Simulation summary

- rhombohedral CNbTi(11-20) slab (#160), 7.7 Å thin film: PBEsol workfunction 3.4 eV